Simulation summary

the Boltzmann equation for a metal (r2SCAN, scaled by Ziman's formula, with PBEsol's spin-orbit correction) predicts that KHf4N5 (R-3m) (spin-orbit: if heavy) has an electrical resistivity due to phonon scattering at 77 K in the Ziman approximation, using r2SCAN with any correction for spin-orbit interaction of 11.01 uOhm cm.
the Boltzmann equation for a metal (r2SCAN, scaled by Ziman's formula, with PBEsol's spin-orbit correction) predicts that Al4Ir3Os (R-3m, No. 166) has an electrical resistivity due to phonon scattering at 77 K in the Ziman approximation, using r2SCAN with any correction for spin-orbit interaction of 0.29 uOhm cm.